DFT results

According to r2SCAN on HSE06 geometries, the point defect Ta_Hf in monoclinic HfO₂ (charge -1, spin 1, about C1 symmetry, nucleus: Hf with 7 O at 2.06 to 2.25 Å, 3.39 Å from the atom with the most spin) (remark: hardly checked against measurements for such a metal; the isotropic part lacks core polarization) has a ¹⁷⁷Hf isotropic hyperfine parameter a_iso of 5.42 MHz and a ¹⁷⁷Hf anisotropic hyperfine parameter b (A∥ = a + 2b) of -0.20 MHz.